DFT results

[PBEsol, for the best-conducting or the mean polarisation] IrRh6Sc in Fm-3m, no. 225, wavelength: 633, thickness: 10: lowest plasmon energy for the most conductive or the average polarisation = 9.42 eV
[HSE06] As4GeSiZn2 in I-4, no. 82: computed E_g (direct) = 1.59 eV
[HSE06] IrKO8S2 in C2/m, no. 12: computed E_g (direct) = 3.73 eV, computed band gap with SOC = 3.71 eV
[r2SCAN] As6CsK2P5 in P1, no. 1: computed bandgap = 1.91 eV
[r²SCAN with the coupling to phonons] NbGa2Al in I4/mmm: electronic heat capacity coefficient γ_el (r2SCAN functional) = 1.44 mJ/(mol K²)
[r2SCAN] beta1-NiZn: spectrally averaged (700–1350 nm) volume-normalised absorption of a small nanosphere in water = 5.2 μm² per μm³, spectrally averaged (400–700 nm) volume-normalised absorption of a small nanosphere in water = 25.7 μm² per μm³
[Boltzmann equation in PET-MAD, on a structure that the potential relaxed and DFT didn't] Li6O2(O2) in C2/m, temperature: 300: average κ_L at 300 K (MLIP, BTE) = 7.37 W m⁻¹ K⁻¹, lattice thermal conductivity (LTC) along the highest-LTC direction, MLFF-based BTE, 300 K = 8.60 W m⁻¹ K⁻¹, Boltzmann-transport lattice thermal conductivity κ_l along the poorest-conducting direction at 300 K from a machine-learned force field = 5.44 W m⁻¹ K⁻¹, lattice thermal conductivity anisotropy ratio κ_max/κ_min at 300 K (BTE, machine-learned potential) = 1.58, κ_L,avg (300 K, isotopically pure, BTE, MLIP) = 7.43 W m⁻¹ K⁻¹, mean relative phonon linewidth at 300 K (BTE, machine-learning potential) = 3.6 %
[vdW-DF3-opt2] NaNb2Te4 in P3m1: ΔH_f = -0.52 eV atom⁻¹
[rev-vdW-DF2] As4Sb in R-3m, no. 166: ΔH_f = 0.10 eV atom⁻¹
[r2SCAN] AsPtZn in F-43m, no. 216: total magnetic moment per atom = 0.00 μB/atom
[PBEsol, harmonic] AlInZnZr in Pmmm, no. 47, element: Zr: lowest Γ-point optical phonon frequency (PBEsol, negative if imaginary) = 124 1/cm, PBEsol maximum zone-center phonon frequency without the nonanalytic term = 304 1/cm, PBEsol-calculated frequency of the lowest-lying cell-doubling phonon (negative for an unstable mode) = 46 1/cm, largest imaginary phonon frequency from PBEsol (shown as negative, 0 if none) = 0 1/cm, PBEsol highest phonon frequency ω_max = 316 1/cm, centroid of the PBEsol phonon density of states = 168 1/cm
[r2SCAN] ZrVO3(PO4) in P-3: ΔH_f = -2.87 eV atom⁻¹